La3CuSiS7 (P63), Bi substituting for Si, 1 in 4 / PBE0-1/3 / theoretical energy separation between the highest filled and lowest empty states: 1.942 eV / net spin magnetisation per cell: 1 μB / highest spin moment of any atom: 0.234 μB
In7GaTe8 (C2) / DFT (LDA) / theoretical energy separation between the highest filled and lowest empty states: 0.000 eV
NaSr3RuO6 (R-3c), neutral Cu interstitial, 44-atom cell / CAM-B3LYP (remark: not the ground state) / theoretical energy separation between the highest filled and lowest empty states: 3.494 eV / net spin magnetisation per cell: 11 μB / highest spin moment of any atom: 1.889 μB
triclinic Mg7CoGe6O21 (P-1), close pair / hybrid DFT (HSE06) / theoretical energy separation between the highest filled and lowest empty states: 3.216 eV / net spin magnetisation per cell: 2 μB / highest spin moment of any atom: 0.959 μB